Calculations on Cs2NaFeCl6 double perovskite (space group Fm-3m) (+2.25% shear strain between [001] and [110]) with HSE06 yield a lowest optical phonon frequency at Γ (imaginary shown as negative) of 44.30 cm^-1.

With HSE06, we obtain for MnCaTe2O8 (space group C2/m) (remark: doubtful: two programs disagree under PBEsol) a lowest optical phonon frequency at Γ (imaginary shown as negative) of 90.27 cm^-1.

Calculations on InGaAs2 (space group Cm) with PBEsol yield a lowest optical phonon frequency at Γ (imaginary shown as negative) of 38.54 cm^-1.

With PBEsol, we obtain for In4PSb3 (space group R3m) (-1.5% biaxial strain in the (0001) plane) a lowest optical phonon frequency at Γ (imaginary shown as negative) of 27.41 cm^-1.

With PBEsol, we obtain for AlYLaMg (space group F-43m) a lowest optical phonon frequency at Γ (imaginary shown as negative) of 140.5 cm^-1.

Calculations on CrRbS2 (space group R3m) with SevenNet-l3i5 (machine-learned potential) yield a lowest optical phonon frequency at Γ (imaginary shown as negative) of 77.36 cm^-1.

With PET-OMAD-S (machine-learned potential), we obtain for SnPb4Se3Te2 (space group R3m) a lowest optical phonon frequency at Γ (imaginary shown as negative) of 26.39 cm^-1.

With MACE-MPA-0 (machine-learned potential), we obtain for SrHfPd2 (space group P4/mmm) a lowest optical phonon frequency at Γ (imaginary shown as negative) of 67.37 cm^-1.

With MACE-MPA-0 (machine-learned potential), we obtain for Au2IrIn3 (space group P4/mmm) (fixed Mg3IrAu2 cell) a lowest optical phonon frequency at Γ (imaginary shown as negative) of 59.25 cm^-1.

Calculations on CuAu-ordered AlCuSe2 (-1.6% strain applied along the [110] axis) with vdW-DF-cx yield a lowest optical phonon frequency at Γ (imaginary shown as negative) of 57.33 cm^-1.

With HSE06, we obtain for CuHfSi2 (space group P4/nmm) a lowest optical phonon frequency at Γ (imaginary shown as negative) of 108.4 cm^-1.

With r2SCAN, we obtain for ZnZr2 (space group I4/mmm) a lowest optical phonon frequency at Γ (imaginary shown as negative) of 150.7 cm^-1.

Calculations on In3BN3P (space group P3m1) with PBEsol+D3(BJ)-ATM yield a lowest optical phonon frequency at Γ (imaginary shown as negative) of 55.93 cm^-1.

Calculations on AlRbSi (space group P6_3/mmc) with PBEsol yield a lowest optical phonon frequency at Γ (imaginary shown as negative) of 51.00 cm^-1.

With r2SCAN, we obtain for CdSnSeTe (space group P4mm) a lowest optical phonon frequency at Γ (imaginary shown as negative) of 16.67 cm^-1.

With PBEsol, we obtain for SrClI (space group P4/nmm) a lowest optical phonon frequency at Γ (imaginary shown as negative) of 57.97 cm^-1, an ε_∞ (isotropic average) of 4.116, a zero-frequency electronic refractive index (directional average) of 2.029 and a birefringence n_∥ − n_⊥ relative to the optic axis of -0.011.